DFT results

crystal & space group & theory & formation energy [eV/atom] & expt. \\
\hline
Ca3Ga2As2S2 & R-3m & r²SCAN & -1.5 & - \\
(CH4)12(CSe2) & C2 & r²SCAN+rVV10 & -0.2 & - \\
SiZr & Fm-3m, #225 & r²SCAN & -0.7 & SiZr (phase not stated): formation enthalpy -155 kJ/mol (298 K) \\
Al2Ga2Ge9O26Si & P-1, #2 & r²SCAN+rVV10 & -2.2 & - \\